Crystal & Symmetry & Theory & Remark & Result \\
\hline
film of YOF(0001) on MoSe2(0001) & - & r2SCAN+rVV10 & - & separation work 0.285 J m-2; d_min (film–substrate) 3.02 Å; interface dipole potential step ΔV -0.0676 eV \\
Cr3C2(001) on GaP(100) & - & r2SCAN+rVV10 with HSE06 band edges & this method failed a lab check: a barrier's change between two metals on one substrate & n-type Schottky barrier height 1.69 eV; p-type Schottky barrier height 0.525 eV \\
R3m InSe(0001) on F-43m BAs(110), fit 3 & - & r2SCAN+rVV10 & - & separation work 0.259 J m-2; d_min (film–substrate) 3.61 Å; interface dipole potential step ΔV -0.00486 eV \\
I4/mmm TaNi2(001) on I41md TaAs(001) & - & r2SCAN+rVV10 & - & d_min (film–substrate) 2.34 Å; work function of TaNi2 minus that of TaAs 0.937 eV \\
R-3m AgInO2(01-12) on Pnma GaO2H(100) & - & r2SCAN+rVV10 with HSE06 band edges & - & hole barrier from AgInO2 into GaO2H 1.99 eV; electron barrier from GaO2H into AgInO2 -1.91 eV \\
film of Bi2Al4O9(010) on Bi2SiO5(100) & - & r2SCAN+rVV10 & - & d_min (film–substrate) 2.21 Å; interface dipole potential step ΔV -2.68 eV \\
TiAl on Si(110) & - & r2SCAN with HSE06 band edges & this method failed a lab check: a barrier's change between two nitrides or other such compounds on Si or Ge & n-type Schottky barrier height 0.283 eV; p-type Schottky barrier height 0.836 eV \\
Pm-3m Ti3AlN(100) on Fm-3m TiC(100) & - & r2SCAN+rVV10 & - & separation work 2.88 J m-2; d_min (film–substrate) 2.06 Å; work function of Ti3AlN minus that of TiC -0.415 eV \\
Ti5Te4 & I4/m & r²SCAN & - & total magnetic moment per atom 0.00 μB per atom \\
SrTiO3(100)/Cu2HgSiTe4(001) interface & - & r2SCAN+rVV10 with HSE06 band edges & - & hole barrier from SrTiO3 into Cu2HgSiTe4 -1.83 eV; electron barrier from Cu2HgSiTe4 into SrTiO3 0.811 eV \\
hexagonal BN(0001)/CaB2O4(101) interface & - & r2SCAN+rVV10 with HSE06 band edges & - & hole barrier from BN into CaB2O4 1.92 eV; electron barrier from CaB2O4 into BN 0.221 eV \\
film of AlAs(110) on Ca4Sb2O(001) & - & r2SCAN+rVV10 & - & separation work 0.429 J m-2; d_min (film–substrate) 2.82 Å; interface dipole potential step ΔV 0.954 eV \\
film of ThSe(100) on BaHCl(001) & - & r2SCAN+rVV10 & - & d_min (film–substrate) 2.93 Å; interface dipole potential step ΔV 0.153 eV \\
film of BaSe3(100) on InAs(111)A & - & r2SCAN+rVV10 & - & separation work 1.04 J m-2; d_min (film–substrate) 2.49 Å; interface dipole potential step ΔV 0.408 eV \\
Pt(111) on SnSe(100) [Pnma] & - & r2SCAN+rVV10 with HSE06 band edges & this method failed a lab check: a barrier's change between two metals on one substrate & n-type Schottky barrier height 0.336 eV; p-type Schottky barrier height 0.647 eV \\
Pt(110) on Ag3PSe4(010) & - & r2SCAN+rVV10 with HSE06 band edges & this method failed a lab check: a barrier's change between two metals on one substrate & n-type Schottky barrier height 0.819 eV; p-type Schottky barrier height 0.509 eV \\
Pm-3m TlBr(100) on I-4 Cu2ZnSnS4(100) & - & r2SCAN+rVV10 & - & separation work 0.365 J m-2; d_min (film–substrate) 2.46 Å; interface dipole potential step ΔV -1.24 eV \\
PtSb(10-10) on AlGa3N4(010) [wurtzite (11-20)] & - & r2SCAN+rVV10 with HSE06 band edges & this method failed a lab check: a barrier's change between two metals on one substrate & n-type Schottky barrier height 1.55 eV; p-type Schottky barrier height 2.19 eV \\
PtTeS on In2Se3-tet & - & HSE06 with r2SCAN's spin-orbit shift & unreliable, as it has next to no gap & computed bandgap of In2Se3-tet 1.50 eV; computed bandgap of PtTeS 1.23 eV \\
Na(100) on RbI(100) & - & r2SCAN+rVV10 with HSE06 band edges & this method failed a lab check: a barrier's change between two metals on one substrate & n-type Schottky barrier height 0.577 eV; p-type Schottky barrier height 4.03 eV \\
P-3m1 Ag2BaS2(10-11) on R-3c AlF3(11-20) & - & r2SCAN+rVV10 with HSE06 band edges & - & hole barrier from Ag2BaS2 into AlF3 6.65 eV; electron barrier from AlF3 into Ag2BaS2 -2.11 eV \\
Cu(110) on XeIF7(112), lattice match 4 & - & r2SCAN+rVV10 with HSE06 band edges & this method failed a lab check: a barrier's change between two metals on one substrate & n-type Schottky barrier height 1.22 eV; p-type Schottky barrier height 3.47 eV \\
manganese in nickel at 600 K & - & r²SCAN & - & grain boundary segregation free energy -0.209 eV; most negative segregation energy -0.283 eV; solute misfit volume 2.66 Å^3 \\
film of Nb(100) on Al2TiO5(011) & - & r2SCAN+rVV10 & this method failed a lab check: work of separation & separation work 1.52 J m-2 \\